## tetragonal Sc2Ni2Cu [No. 127]
r2SCAN results
mean Bader basin volume (Sc): 10.8 Å³
mean Bader basin volume (Ni): 18.3 Å³
mean Bader basin volume (Cu): 18.6 Å³